Computed values

At the r²SCAN+rVV10 level, Cs₃BaGe₂Cl₉ (#164) shows a mean atomic volume of 32.8 Å^3/atom.